Calculated properties

Crystal & System & Functional & Remark & Result \\
\hline
methylated amorphous SiO2 (a model of SiOCH), with 2.8 Si-CH3 and 1.4 OH per nm² & reaction O-H* + TiBr4 → O-TiBr3* + HBr, 1.45 nm² cell, gas at 10 Pa & transition-state theory on HSE06-D3(BJ)//r2SCAN+rVV10 & r2SCAN+rVV10 missed its lab check on sticking probabilities; one patch of a glass that a learned potential made; the slab may have a lower form & Arrhenius E$_a$ of the reaction from the adsorbed state at 250 °C 0.41 eV; log10 of the rate constant from the adsorbed state in s⁻¹ at 250 °C 8.9; log10(k$_{rev}$/s⁻¹) at 250 °C 6.2; log10 of the reactive uptake coefficient at 250 °C -2.3 \\
clean (110) facet of W & reaction Mo(cht)(CO)3 → Mo(cht)(CO)2* + CO* (Mo(cht)(CO)3 = tricarbonyl(cycloheptatriene)molybdenum) at a full inhibitor layer of 3-hexyne (bound by hexyne → C6H9* + ½ H2; 3.4 per nm²), in-plane cell area 1.48 nm², pressure of the gas 10 Pa & transition-state theory on rev-vdW-DF2//r2SCAN+rVV10 & not checked against measurements; an unconfirmed saddle; with estimated vibrations & Arrhenius E$_a$ of the reaction from the adsorbed state at 250 °C 1.68 eV; log10 of the rate constant from the adsorbed state in s⁻¹ at 250 °C -6.5; log10(forward TOF / s⁻¹) at 250 °C, without the back reaction -16.4 \\
clean (0001) facet of Ru & reaction Ru(EtCp)(NC4H4) → C11H12NRu* + H* (by C-H scission; Ru(EtCp)(NC4H4) = (ethylcyclopentadienyl)(pyrrolyl)ruthenium) at a full inhibitor layer of bis(dimethylamino)dimethylsilane (bound by SiMe2(NMe2)2 → SiC6H17N2* + ½ H2; 1.9 per nm²), in-plane cell area 1.57 nm², pressure of the gas 10 Pa & transition-state theory on r2SCAN+rVV10 & not checked against measurements; an unconfirmed saddle; with estimated vibrations & Arrhenius E$_a$ of the reaction from the adsorbed state at 250 °C 1.09 eV; log10 of the prefactor of the reaction from the adsorbed state in s⁻¹ at 250 °C 12.6; log10 of the rate constant from the adsorbed state in s⁻¹ at 250 °C 2.1; log10(k$_{rev}$/s⁻¹) at 250 °C 7.4; log10 of the reactive uptake coefficient at 250 °C -9.6 \\
a-HfO$_2$ with a surface OH coverage of 6.7 per nm² & reaction O-H* + HfCl4 → O-HfCl3* + HCl at a full inhibitor layer of trimethoxy(propyl)silane (bound by Si(nPr)(OMe)3 + H* → SiC5H13O2* + CH4O; 2.5 per nm²), less one molecule per cell,, in-plane cell area 1.19 nm², pressure of the gas 10 Pa & transition-state theory on r2SCAN+rVV10 & not checked against measurements; one patch of a glass that a learned potential made; with estimated vibrations & Arrhenius E$_a$ of the reaction from the adsorbed state at 250 °C 0.67 eV; log10 of the prefactor of the reaction from the adsorbed state in s⁻¹ at 250 °C 13.1; log10 of the rate constant from the adsorbed state in s⁻¹ at 250 °C 6.6; log10(k$_{rev}$/s⁻¹) at 250 °C 8.1; Arrhenius activation energy for desorption of the gaseous product at 250 °C 0.34 eV; log₁₀ of the Arrhenius prefactor for desorption of the gaseous reaction product, in s⁻¹, at 250 °C 14.2 \\
bare Mo(110) & reaction Mo(CO)6 → Mo(CO)5* + CO* at a full inhibitor layer of butanethiol (bound by BuSH → C4H9S* + ½ H2; 5.9 per nm²), 1.54 nm² cell, gas at 10 Pa & transition-state theory on r2SCAN+rVV10 & not checked against measurements; a higher saddle may lie on the way; from a constrained structure, not a true saddle; the inhibitors move aside, over an unknown barrier; the top may be a constrained point on the way into the layer; with estimated vibrations & Arrhenius E$_a$ of the reaction from the adsorbed state at 250 °C 1.61 eV; log10 of the prefactor of the reaction from the adsorbed state in s⁻¹ at 250 °C 10.4; log10 of the rate constant from the adsorbed state in s⁻¹ at 250 °C -5.2; log10 of the reactive uptake coefficient at 250 °C -18.9 \\
amorphous Si$_3$N$_4$ with 4.3 NH$_2$ and 4.3 NH per 100 Å² of surface & reaction N-H* + Ru(EtCp)2 → N-Ru(EtCp)* + EtCpH (Ru(EtCp)2 = bis(ethylcyclopentadienyl)ruthenium) at a full inhibitor layer of acetic acid (bound by AcOH + NH2* → C2H3O2* + NH3; 4.3 per nm²), less one molecule per cell,, in-plane cell area 1.16 nm², pressure of the gas 10 Pa & transition-state theory on optB88-vdW//r2SCAN+rVV10 & not checked against measurements; a spectator ligand has slipped on or left its metal; an unconfirmed saddle; its edge-sharing tetrahedra may be unusually reactive; one patch of a glass that a learned potential made; the slab has a lower form; with estimated vibrations & Arrhenius E$_a$ of the reaction from the adsorbed state at 250 °C 2.86 eV; log10 of the rate constant from the adsorbed state in s⁻¹ at 250 °C -14.6; log10(k$_{rev}$/s⁻¹) at 250 °C 5.0; log10 of the reactive uptake coefficient at 250 °C -22.9 \\
bare (100) face of TiN & reaction BuCHCH2 → C6H11* + H* (by C-H scission, on the surface's metal atoms; BuCHCH2 = 1-hexene), in-plane cell area 1.16 nm², pressure of the gas 10 Pa & transition-state theory on r2SCAN+rVV10 & this method missed its lab check on sticking probabilities; crowded by its periodic images & Arrhenius E$_a$ of the reaction from the adsorbed state at 250 °C 1.14 eV; log10 of the prefactor of the reaction from the adsorbed state in s⁻¹ at 250 °C 12.7; log10 of the rate constant from the adsorbed state in s⁻¹ at 250 °C 1.7 \\
a-Al$_2$O$_3$ with a surface OH coverage of 7.2 per nm² & reaction O-H* + Ta(NMe2)5 → O-Ta(NMe2)4* + HNMe2 (Ta(NMe2)5 = pentakis(dimethylamido)tantalum), in-plane cell area 1.11 nm², pressure of the gas 10 Pa & transition-state theory on ωB97M-V//r2SCAN+rVV10 & r2SCAN+rVV10 missed its lab check on sticking probabilities; crowded by its periodic images; includes a rearrangement of the surface; one patch of a glass that a learned potential made; other bonds change too; the slab has a lower form & Arrhenius E$_a$ of the reaction from the adsorbed state at 250 °C 0.46 eV; log10 of the rate constant from the adsorbed state in s⁻¹ at 250 °C 10.7 \\